Simulation summary

1. CrNi14Al (P4/mmm): r²SCAN volume magnetization μ_0M 0.35 T, spin polarisation P(E_F) -73 %
2. Zr₂Ni₂Rh₄B (zirconium nickel rhodium boride) (I4/mmm): r²SCAN volume magnetization μ_0M 0.036 T, spin polarisation P(E_F) -58 %
3. BaBiTeO6 (P312): r²SCAN volume magnetization μ_0M 0.068 T, spin polarisation P(E_F) 53 %
4. FrCr₅Se₈ (francium chromium selenide) (C2/m): r²SCAN volume magnetization μ_0M 0.55 T
5. Ta4CrRu3 (P4/mmm): r²SCAN volume magnetization μ_0M 0.048 T, spin polarisation P(E_F) 39 %
6. KPuO(PO₄) (C2/c): r²SCAN volume magnetization μ_0M 0.38 T
7. Ce₄NiOS₆ (P6₃mc): r²SCAN volume magnetization μ_0M 0.093 T, spin polarisation P(E_F) 100 %
8. Rb₃Ce₃ZrSe₈ (rubidium cerium zirconium selenide) (R3̄m): r2SCAN+rVV10 volume magnetization μ_0M 0.069 T
9. Ba₆Sb₂PS (P2₁/c): r2SCAN+rVV10 volume magnetization μ_0M 0.028 T, spin polarisation P(E_F) 96 %
10. intermetallic FeCoIrZn (F4̄3m): r²SCAN volume magnetization μ_0M 1.13 T, spin polarisation P(E_F) -57 %
11. intermetallic Ba₃Sr₄Au₂ (C2/m): r²SCAN volume magnetization μ_0M 0.013 T, spin polarisation P(E_F) -5 %
12. KPu(SO₄)₂ (P1̄): r2SCAN+U volume magnetization μ_0M 0.37 T